Calculated properties

Q: What does r²SCAN give for CoGaAl (Pnma, orthorhombic) (remark: metallic, and in good metals electrons carry most of the heat)?
A: The electronic part of the thermal conductivity at room temperature derived from the electrical resistivity via the W–F law is 41 W/m·K, the ratio of bulk modulus to shear modulus is 1.68, the vl is 5.94 km s⁻¹, the transverse sound velocity is 3.42 km s⁻¹, the Debye sound velocity vD is 3.80 km s⁻¹, the θ_Debye is 462 K and the minimum phonon thermal conductivity is 1.2 W/m·K.